Computed values

When Hf3Sb (I-4) is calculated with r2SCAN meta-GGA, the mass density is 12.28 g/cc, the energy above the convex hull of competing phases is -46 meV per atom, the E_coh is 5.85 eV atom⁻¹ and the density of states at the Fermi level is 0.55 per eV per atom. When it is measured, the density is 12.37 g/cm³ (Fe3P type, X-ray density, X-ray powder diffraction).